When a Ge substitutional on Si in 4H-SiC (4H phase, 1×10^20 cm^-3 neutral defects on hexagonal Si sites, average over crystal directions) is calculated with HSE06 (partly with r2SCAN force constants) + T-matrix and Boltzmann transport (remark: the same calculation in r2SCAN missed its lab check), the κ_lat at 300 K with the defects modeled as pure mass disorder is 243 W/m-K and the lattice thermal conductivity κ_L at 300 K including only the force-constant perturbation of the defect is 453 W/m-K.